Computed values

With DFT-HSE06, we obtain for β-aluminum titanate a κph(600 K) along a from HSE06 Boltzmann transport calculations of 5.06 W/mK, a κ_lat along the b axis at 600 K from the phonon Boltzmann equation in HSE06 of 6.25 W/mK, a c-axis lattice thermal conductivity at 600 K from the Boltzmann transport equation with HSE06 of 6.07 W/mK, a phonon MFP at 50% of cumulative κL at 600 K from the HSE06 Boltzmann transport equation of 28.7 nm, an average lattice thermal conductivity without isotope scattering at 600 K from the Boltzmann transport equation using HSE06 of 5.80 W/mK and a four-phonon scattering rate normalized to the total rate for heat-carrying phonons at 600 K (BTE at the HSE06 level) of 16.7 %.